We ran MEAM (force field) on L12 PdCu3 (No. 221) (+1% biaxial strain in the (001) plane) and found that its lowest optical phonon at the zone centre (negative if imaginary) is 119.0 cm⁻¹.
We ran r2SCAN meta-GGA on cubic aluminium nitride (No. 216) and found that its mean electron mass is 0.37 electron masses.
When Au5CuSn6 (No. 164) (-0.8% biaxial strain in the (0001) plane) is calculated with r2SCAN meta-GGA, the density of states within about 0.4 eV of the Fermi level is 0.319 states/eV per atom, the energy relative to the unstrained cell is 1.517 meV/atom and the mean in-plane stress, positive in tension is -1.342 GPa.
When InGa3PAs3 (No. 25) (+3% uniaxial strain along [010], other dimensions held) is calculated with DFT (PBE), the mean distance to the nearest neighbour is 2.494 Å, the shortest distance from In to its first shell of neighbours is 2.577 Å and the longest distance from In to its first shell of neighbours is 2.683 Å.